Calculated properties

Task: estimate the DFT (PBEsol) result for AgCrSeTe [R3m, No. 160] (at 2 GPa).
Answer: a-axis lattice constant 4.298 Å, c 18.79 Å, ρ_calc 6.072 g/cc, average nearest-neighbor distance 2.431 Å, shortest Ag–neighbor distance in the first coordination shell 2.503 Å and volumetric change -4.402 %

Q: What does PET-MAD-S 1.6 (machine-learned potential) give for Ta3WC4 [R-3m, No. 166]?
A: The lowest zone-centre optic mode frequency (negative when imaginary) is 31.82 cm^-1.